Calculated properties

* gas-phase reaction Si(CH3)2(N(CH3)2)2 + Si(O)(OSiH3)3 → Si(CH2)(CH3)(N(CH3)2)2 + Si(OH)(OSiH3)3, second reactant: a molecular model of a non-bridging oxygen, which is an Si-O radical; surface modeled: silica: transition-state theory with Eckart tunneling on r2SCAN-D4//ωB97X-D3(BJ) (remark: not checked against measurements; overstated, as the saddle lies below the reactants) log10 of the high-pressure-limit rate constant (cm³ molecule⁻¹ s⁻¹) at 100 °C -10.4, log10 of the high-pressure-limit rate constant (cm³ molecule⁻¹ s⁻¹) at 200 °C -11.9, log10 of the high-pressure-limit rate constant (cm³ molecule⁻¹ s⁻¹) at 300 °C -12.9, log10 of the high-pressure-limit rate constant (cm³ molecule⁻¹ s⁻¹) at 400 °C -13.6
* LaNiIn4 (Cmcm), r2SCAN structure, axes a < c < b: LAK Sharvin conductance per unit area through the (111) plane 0.425 ×10¹⁵ S/m²
* polar orthorhombic (Pca21) Hf0.25Zr0.75O2 with Ge on 3.12% of the cation sites, stress-free, one quasi-random Zr24Hf7GeO64 cell, single domain, axis 1 the long one and 3 along the polarization as counted from fluorite: HSE06 (remark: not checked against measurements) elastic stiffness coefficient c11 (Voigt notation) 318 GPa, elastic stiffness coefficient c22 (Voigt notation) 396 GPa, elastic stiffness coefficient c33 (Voigt notation) 398 GPa, elastic stiffness coefficient c23 (Voigt notation) 131 GPa, elastic stiffness coefficient c13 (Voigt notation) 91 GPa, elastic stiffness coefficient c12 (Voigt notation) 120 GPa
* dissociation of adsorbed SiBr3 into SiBr2* and Br* on Si-terminated t-WSi2(112) (tetragonal): RPBE//rev-vdW-DF2 (remark: the saddle has no imaginary mode on a rigid slab; the saddle is mainly another motion than the bond's breaking) activation barrier relative to the adsorbed reactant 0.47 eV
* gaseous PMe2, name: dimethylphosphorus: ωB97X-D3(BJ) P Hirshfeld charge 0.07 e, net charge on each methyl ligand from Hirshfeld population analysis -0.03 e, unpaired spin population on phosphorus from Hirshfeld analysis 0.82, unpaired spin population on each methyl ligand from Hirshfeld analysis 0.09
* pair of bare Ru(0001) and, as its reference, amorphous SiO2 with 4.1 OH/nm², initial uptake of bis(2,4-dimethylpentadienyl)ruthenium after the inhibitor bis(dimethylamino)dimethylsilane (100 Pa; a full layer wherever it stays), precursor at 10 Pa: transition-state theory on r2SCAN+rVV10 (no better than guessing on published processes) (remark: this method missed its lab check on sticking probabilities; first steps on ideal surfaces, not a film's selectivity; one patch of a glass that a learned potential made; the slab has a lower form; this approach missed its lab check on selectivity; uptake on Ru(0001) may be too high; uptake on SiO2 is rough) log10 of the uptake selectivity for Ru(0001) over SiO2 (ratio of rates) at 150 °C -2.7, log10 of the uptake selectivity for Ru(0001) over SiO2 (ratio of rates) at 250 °C -2.7, log10 of the uptake selectivity for Ru(0001) over SiO2 (ratio of rates) at 350 °C -2.5
* an isolated pair of neutral V and Cu atoms, lowest electronic state found, relative to the separate atoms: scalar-relativistic Hartree-Fock (remark: not checked against measurements) interaction energy at a separation of 1.1 Å 49.30 eV, interaction energy at a separation of 1.2 Å 32.40 eV, interaction energy at a separation of 1.3 Å 21.84 eV, interaction energy at a separation of 1.4 Å 15.04 eV, interaction energy at a separation of 1.5 Å 10.55 eV, interaction energy at a separation of 1.6 Å 7.423 eV
* Mo native oxide, modeled as a-MoO3 with 4.1 OH/nm², reaction [C4H9S]* + Hf(NMe2)4 → NMe2* + [C4H9S]Hf(NMe2)3 (Hf(NMe2)4 = tetrakis(dimethylamido)hafnium) at a full inhibitor layer of butanethiol (bound by BuSH + OH* → C4H9S* + H2O; 4.1 per nm²), less one molecule per cell,, 1.46 nm² cell, gas at 10 Pa: transition-state theory on optB88-vdW//r2SCAN+rVV10 (remark: not checked against measurements; in the adsorbed product the ligand only bridges to the surface; no saddle was found; one patch of a glass that a learned potential made; the products lie above the transition state; with estimated vibrations) log10 of the net rate per site in s⁻¹ at 150 °C, ignoring competing reactions -7.2, log10 of the net rate per site in s⁻¹ at 250 °C, ignoring competing reactions -5.1, log10 of the net rate per site in s⁻¹ at 350 °C, ignoring competing reactions -3.7
* entrance-channel complex of the gas-phase HfI4 + c-(OSiH2OSiH2OSiH2) → Hf(OSiH2OSiH2OSiH2I)I3 reaction, singlet; second reactant: a molecular model of a siloxane ring of three Si; surface modeled: silica: ωB97M-V//ωB97X-D3(BJ) (remark: not checked against measurements) relative enthalpy ΔH at 298 K (isolated reactants taken as zero) -35.9 kJ/mol
* the reaction H2* → 2 H* on Si-terminated CoSi2(111) precovered with 16.1 Si per nm², 1.12 nm² cell: optB88-vdW//rev-vdW-DF2 (remark: the same calculation in rev-vdW-DF2 missed its lab check on clean surfaces' barriers; the clean surface was searched harder than the layer; the clean surface's value is doubtful; it binds differently on the clean surface) TS energy shift, covered minus clean surface, gas-referenced 0.22 eV
* Ti2AlC (P6_3/mmc), boron trapped by the aluminum vacancy, B next to 4 Al and 4 Ti: RPBE on rescaled r2SCAN geometries (remark: not checked against measurements) interstitial B–vacancy binding energy without zero-point correction (positive = attractive) 0.79 eV, zero-point-corrected vacancy binding energy E_bind of interstitial B (ZPE from r2SCAN, positive when binding is favorable) 0.82 eV
* α-cristobalite SiO2 (101) with a trimethylsiloxy grafting density of 2.4 nm⁻² and a surface OH density of 2.4 nm⁻², Cl atom (bonded to C of the surface; accepting an H bond from O) of reacted Cl2 (split into CH3Cl (with CH3 from the slab, with no bond to the surface) and Cl (on Si)), coverage 0.61 per nm²: HSE06 ΔSCF on r2SCAN+rVV10 geometries (remark: not checked against measurements; one of several forms of this termination; other products may be lower) Cl 2p3/2 binding energy shift relative to Cl bonded to Cl in gas-phase Cl2 -2.80 eV
* amorphous InGaZnO_x (In/Ga/Zn molar ratio 1/3/6), O atom (bonded to 1 In and 2 Zn; 2.99 Å from the defect) at an O vacancy holding two H (charge 0; as two H on metals; the missing O was bonded to 1 Ga and 3 Zn; nearest metals Zn at 2.0 Å, Zn at 2.1 Å, Ga at 2.6 Å, Zn at 2.8 Å and Zn at 3.3 Å): r2SCAN (remark: not checked against measurements; a learned potential made the glass; with the core hole its sign may differ) initial-state ΔBE(O 1s) vs. the O mean in the defect-free film -0.70 eV, O 1s BE shift (initial state only, same atom, defective minus pristine) -0.26 eV
* wurtzite AlN (P6_3mc), Zn-on-Al substitution, net spin 1 μB at charge 0 and 0 μB at charge -1: HSE06 (remark: such energies were too low in their lab check) E_em for electron capture at q = 0 (vertical, if radiative) 3.96 eV, E_opt (vertical), electron photoionization to the conduction band from charge -1 5.27 eV, vertical PL energy, valence band hole captured by the defect at q = -1 0.32 eV, vertical optical transition energy for hole ionization at q = 0 1.64 eV
* pair of neutral He and Ti atoms in vacuum, lowest electronic state found, relative to the separate atoms: scalar-relativistic CCSD(T) (remark: not checked against measurements) interaction energy at a separation of 0.6 Å 76.78 eV, interaction energy at a separation of 0.7 Å 48.82 eV, interaction energy at a separation of 0.8 Å 32.22 eV, interaction energy at a separation of 0.9 Å 21.40 eV, interaction energy at a separation of 1 Å 14.10 eV, interaction energy at a separation of 1.1 Å 9.213 eV
* C (Fd-3m), in tension along [221], other stresses relaxed: r2SCAN d(C–C) (most elongated C–C bond, tensile strain ε = 0%) 1.541 Å, d(C–C) (most elongated C–C bond, tensile strain ε = 1%) 1.555 Å, d(C–C) (most elongated C–C bond, tensile strain ε = 2.5%) 1.576 Å, d(C–C) (most elongated C–C bond, tensile strain ε = 5%) 1.614 Å, d(C–C) (most elongated C–C bond, tensile strain ε = 7.5%) 1.657 Å, d(C–C) (most elongated C–C bond, tensile strain ε = 10%) 1.707 Å
* Si2ON2 (Cmc2_1), Mo-on-Si substitution: r2SCAN shortest Mo–O separation, defect charge +1 1.83 Å, Mo displacement from the ideal lattice site, charge state +1 0.13 Å, shortest Mo–O separation, defect charge 0 1.87 Å, Mo displacement from the ideal lattice site, charge state 0 0.24 Å, shortest Mo–O separation, defect charge -2 1.92 Å, Mo displacement from the ideal lattice site, charge state -2 0.52 Å
* thermal ALD growth of NiAl (Ni(acac)2 → Al(CH3)2Cl → H2) on NiAl(110) with Al/Ni termination, doses: 10 Pa for 2 s then 100 Pa for 10 s then 100 Pa for 10 s, with 5 s purges, acac: acetylacetonate: a mean-field microkinetic model on RPBE//rev-vdW-DF2 (worse than guessing on published processes) (remark: this model missed its lab check; the model has no sink for the precursor's carbon, so any that stays limits growth; saturation is unsure, as dense layers rebuild the surface; no growth of NiAl; that may be false, as this functional puts deposition too far uphill; not yet steady) net GPC (Al, 400 °C) 0.00 atoms/nm², net GPC (Ni, 400 °C) 0.00 atoms/nm²
* clean Ir(111) surface after uptake of 1.3 N atoms/nm², removal of one surface atom as Ir(g), 0.76 nm² cell: r2SCAN+rVV10 (remark: not checked against measurements; an upper bound) ΔE_removal at the most favorable site found, with any ligands drawn from the surface 9.43 eV
* monoclinic HfO2, N interstitial, charge +1: r2SCAN Bader atomic charge at a single O site (distance to defect centre: 2.8 Å) -1.34 e, Bader atomic charge at a single O site (distance to defect centre: 2.9 Å) -1.35 e, average Bader charge of 2 Hf atoms 3.0 Å from the defect center 2.65 e, Bader atomic charge at a single O site (distance to defect centre: 3.1 Å) -1.35 e, Bader atomic charge at a single Hf site (distance to defect centre: 3.1 Å) 2.63 e, average Bader charge of 2 O atoms 3.2 Å from the defect center -1.33 e
* gaseous HfCl3Br, name: bromotrichlorohafnium: ωB97M-V//ωB97X-D3(BJ) (remark: not checked against measurements) first vertical ionization energy 11.28 eV, adiabatic ionization potential 10.88 eV, EA_vert 0.69 eV, EA_ad 1.23 eV, vertical detachment energy (VDE) of the anion 2.33 eV
* Cu (Fm-3m), diffusion of interstitial N, at the highest saddle for diffusion in three dimensions, N next to 4 Cu: r2SCAN nearest N–Cu separation 1.81 Å, d(N–nearest ideal Cu site) 1.52 Å, jump length λ of the nitrogen atom 1.53 Å
* gas-phase dissociative ionization e⁻ + InMe(SiH3) → InMe⁺ + SiH3 + 2 e⁻: B2GP-PLYP-D3(BJ)//ωB97X-D3(BJ) (remark: not checked against measurements) thermochemical threshold at 0 K 8.38 eV
* gaseous niobium pentafluoride (NbF5), F atom (bonded to Nb; F-Nb 1.84 Å; one of 3 alike), isolated molecule: HSE06 ΔSCF on r2SCAN+rVV10 geometries (remark: its lab check passed, but lacked some of these elements) binding energy E_b of the fluorine 1s level with respect to the vacuum level on a scale anchored to one measured peak 693.32 eV, F 1s binding energy shift relative to F bonded to H in gas-phase HF -0.99 eV
* hydrolytic cleavage of the Si–O bond in a Si(OH)3-OGe(OH)3 cluster representing the oxide of SiGe in water, 3 further explicit waters, in pure water, associative path: r2SCAN-D4/SMD//B3LYP-D4 (remark: this method missed its lab check; in ωB97M-V/SMD it lies below a neighboring minimum, so is no barrier from that side) ΔG of TS1 for Si-O bond formation at 25 °C with respect to the separate reactants 47.1 kJ/mol, TS3 free energy referenced to the free reactants (H transfer, 25 °C) 54.9 kJ/mol, relative Gibbs energy of TS4 (Si-O bond breaking, 25 °C, separated reactants set to zero) 56.4 kJ/mol
* amorphous InGaZnO4, O atom (bonded to 2 Ga and 1 Zn; 3.67 Å from the defect) at an O vacancy (charge +2; the missing O was bonded to 2 In and 1 Zn; nearest metals In at 2.2 Å, Ga at 2.4 Å, Zn at 2.7 Å, Ga at 3.0 Å and In at 3.0 Å): LAK on r2SCAN geometries (remark: such values missed their lab check; a learned potential made the glass) ¹⁷O NMR quadrupolar coupling parameter C_Q 5.28 MHz
* OSG (SiCOH) with one methyl group per Si atom (modeled as Si22C22O33H66), reaction Si-CH3 + H2O → Si-OH + CH4 of one molecule with one Si-CH3 bond, at one 1.84 Å bond picked as typical, with the attacked Si bonded to 3 O and 1 C, and the leaving C to 3 H and 1 Si at angles of 109°, 112° and 112° to the bond, in the product: r2SCAN+rVV10 (remark: the glass is a bond-switching model) separation between the Si under attack and the incoming molecule's O 1.63 Å
* the gas-phase dissociative electron attachment e⁻ + SiH2Et2 → SiHEt2 + H⁻: r2SCAN-D4//ωB97X-D3(BJ) (remark: not checked against measurements) thermochemical threshold at 0 K 3.09 eV
* BN (F-43m), Si-on-N substitution, charge +2, 3 unpaired electrons, no free-carrier scattering, 1e20 defects/cm³: r2SCAN + T-matrix and Boltzmann transport (remark: this method missed its lab check on dopants that give free carriers; the defect's scattering is probably a little low; leaves out scattering by the defect's spin or reorientation) average phonon-defect relaxation rate 1/τ at 3 THz, force-constant change only 0.11 ns⁻¹, average phonon-defect relaxation rate 1/τ at 4 THz, force-constant change only 0.35 ns⁻¹, average phonon-defect relaxation rate 1/τ at 6 THz, force-constant change only 1.9 ns⁻¹, average phonon-defect relaxation rate 1/τ at 8 THz, force-constant change only 6.6 ns⁻¹, average phonon-defect relaxation rate 1/τ at 12 THz, force-constant change only 140 ns⁻¹, average phonon-defect relaxation rate 1/τ at 16 THz, force-constant change only 160 ns⁻¹
* amorphous Si3N4 with 4.3 NH2 and 4.3 NH per 100 Å² of surface, reaction N-H* + Si(nPr)Cl3 → N-Si(nPr)Cl2* + HCl (Si(nPr)Cl3 = trichloro(propyl)silane), 1.16 nm² cell, gas at 10 Pa: transition-state theory on optB88-vdW//r2SCAN+rVV10 (remark: r2SCAN+rVV10 missed its lab check on sticking probabilities; its edge-sharing tetrahedra may be unusually reactive; one patch of a glass that a learned potential made; the slab has a lower form) log10 of the net rate per site in s⁻¹ at 150 °C, ignoring competing reactions -0.9, log10 of the net rate per site in s⁻¹ at 250 °C, ignoring competing reactions -1.3, log10 of the net rate per site in s⁻¹ at 350 °C, ignoring competing reactions -1.5, log10 of the net rate per site in s⁻¹ at 450 °C, ignoring competing reactions -1.7
* vapor-phase ligand metathesis of ReCl5 with AlH3 giving ReHCl4 and AlH2Cl: PBE0-D3(BJ)//ωB97X-D3(BJ) (remark: not checked against measurements; strong spin-orbit coupling is left out) ΔH of reaction at 298 K -100.0 kJ/mol
* gas-phase dissociative ionization e⁻ + MoCp(CO)2(NO) → MoCp(CO)(NO)⁺ + CO + 2 e⁻: ωB97M-V//ωB97X-D3(BJ) (remark: not checked against measurements; far from the other functionals; the double hybrid and the other functionals disagree) thermochemical threshold at 0 K 8.95 eV